Calculated properties

OFR2 run on BaRhSi (P2₁3, No. 198) finished: density of states within about 0.4 eV of the Fermi level = 0.692 states/eV per atom
r²SCAN run on In2SbAs (P-6m2), at 2 GPa finished: density of states within about 0.4 eV of the Fermi level = 0.400 states/eV per atom
GGA-PBEsol run on SiC (Cm, No. 8) finished: density of states within about 0.4 eV of the Fermi level = 0.167 states/eV per atom
GGA-PBEsol run on Ni₃AuIn₅Sn₃ (Cm, No. 8) finished: density of states within about 0.4 eV of the Fermi level = 0.384 states/eV per atom
HSE06+D3(BJ) run on InBi₄Se₇ (P3̄m1, No. 164), (0001) plane strained biaxially by +2%, remaining dimensions unchanged (remark: doubtful: the average over energy may be far from the value at the Fermi level itself, and can even change the other way) finished: density of states within about 0.4 eV of the Fermi level = 0.232 states/eV per atom
rev-vdW-DF2 run on Mo₂WVSe₅Te₃ (Pm, No. 6), pressure: 1.5 GPa (remark: doubtful: the average over energy may be far from the value at the Fermi level itself, and can even change the other way) finished: density of states within about 0.4 eV of the Fermi level = 0.444 states/eV per atom
DFT-LDA run on NbMo₂O₆ (P4₂/mnm, No. 136) finished: density of states within about 0.4 eV of the Fermi level = 0.372 states/eV per atom
HSE06+D3(BJ) run on Nb₂Re₂S₅Te₃ (P3m1, No. 156), biaxially strained by +1% in the (0001) plane finished: density of states within about 0.4 eV of the Fermi level = 0.481 states/eV per atom
SOGGA run on orthorhombic Cr₂B, (001) plane strained biaxially by +3.6%, remaining dimensions unchanged finished: density of states within about 0.4 eV of the Fermi level = 0.884 states/eV per atom
DFT-LDA run on NiCo5Ge3 (P63/mcm), at 4 GPa finished: density of states within about 0.4 eV of the Fermi level = 1.047 states/eV per atom, spin polarisation near the Fermi level = -7.49 %, largest spin moment on one atom = 0.205 μB
EV93 run on Zr3SnSe6Te2 (P1), at 1 GPa finished: density of states within about 0.4 eV of the Fermi level = 0.218 states/eV per atom
HSE run on MoWCoNi2Si4 (C2) finished: density of states within about 0.4 eV of the Fermi level = 0.288 states/eV per atom